Simulation summary

formula	theory	height of Mn above the clean surface's top atoms [Å]	displacement of Mn from the lattice site [Å]	distance from Mn to the nearest Ru [Å]	Bader charge of Mn [e]	change in the slab's magnetic moment [μB]	largest displacement of a host atom [Å]
one Mn dopant at a first-layer Ru lattice site of the Ru(10-11) slab	rev-vdW-DF2	0.08	0.11	2.64	0.52	2.8	0.03